According to RPBE on rescaled r²SCAN geometries, (111) cleavage through a layer of substitutional Pb on Rh sites in Rh in Fm-3m (4.0 Pb atoms/nm² (1 per 4 primitive surface cells), charge-neutral supercell, cleaved between atomic layers 2.19 Å apart) (remark: not checked against measurements; may be of another magnetic state) has a change in unrelaxed cleavage energy per Pb atom with respect to the pristine crystal of -1.39 eV, an ideal cleavage strength (rigid separation, estimated at the opening where the r2SCAN stress peaks) of 23.2 GPa and a relative shift of the maximum traction from the pure-crystal value, estimated at the opening of maximum traction in r2SCAN of -22.2 %.